First-principles data

| formula | space group | system | functional | computed energy band gap [eV] | lab value |
|---|---|---|---|---|---|
| ZrRuCuAl | F-43m | - | TM | 0.00 | - |
| La2Pd5PtSi | Cm | in the Y2Pd5PtSi lattice | OFR2 | 0.00 | - |
| Ag3GeS4 | Pmn21 | +2% [001] uniaxial strain | PBEsol | 0.00 | - |
| černýite (copper cadmium tin sulphide) | - | uniaxially strained by +1% along [110], zero transverse strain | SCAN0 | 1.99 | unstrained Cu2CdSnS4 (tetragonal, I-42m): band gap 1.38 eV |
| ordered RuIn0.2Al0.8 | P4/mmm | in the Fe5InAl4 lattice | PBEsol+DMFT | 0.00 | - |
| carbon diselenide (CSe2) | P42/mnm | - | PBEsol+D3 | 1.92 | - |
| Hf6IrGa2 | P-62m | pressure: 8 GPa | LDA | 0.00 | - |
| CrS2 | P-3m1 | - | HSE06 | 0.00 | - |
| Ru4CoPtAl6 | P4/mmm | +0.5% biaxial strain in the (001) plane | SCAN | 0.00 | - |
| Zn3SiS2F6 | P-3m1 | - | HSE06+D3 | 4.75 | - |
| zinc monoselenide (ZnSe) | P42/mnm | biaxially strained by +1.5% in the (100) plane, cell otherwise fixed | HSE06 | 2.30 | unstrained ZnSe (F-43m): band gap 2.69 eV |
| Pd7Al3 | C2/m | - | vdW-DF3-opt2 | 0.00 | - |